DFT results

formula, symmetry, functional, calculated band gap [eV]
tetragonal Al7AuLa2, P-4m2, r²SCAN, 0.0